Crystal; Space group; Theory; Cell volume per atom [Å³/atom]
TiVMn3Fe4Si3; No. 156; r2SCAN meta-GGA; 11.0
Ni2CrMoO8; Amm2; r2SCAN meta-GGA; 11.9
Co2Zn; No. 139; r2SCAN meta-GGA; 11.7
BaLaNb2O3N3; No. 7; HSE06 hybrid DFT; 13.8
Ca3S2F4; No. 26; r2SCAN meta-GGA; 16.4
Ac3Ag3As4; No. 220; r2SCAN meta-GGA; 25.6
CoSeO4·H2O; C2/c; r2SCAN+U; 10.7
Al7Sb9; No. 160; r2SCAN+rVV10; 29.6
LuAu3In2; No. 164; r2SCAN meta-GGA; 20.4
AgInP4S6; No. 143; r2SCAN meta-GGA; 26.2
Ta4WSb3As; No. 8; r2SCAN+rVV10; 19.8
Sr2AgO3; No. 71; r2SCAN meta-GGA; 15.7
Ba4GaAl5WO16; No. 119; r2SCAN meta-GGA; 17.0
K2NiF4-type Ba2RuO4; I4/mmm; r2SCAN meta-GGA; 15.5
NaMgTl; No. 129; r2SCAN meta-GGA; 27.1
MgCd3Si4P8; No. 81; HSEsol; 20.7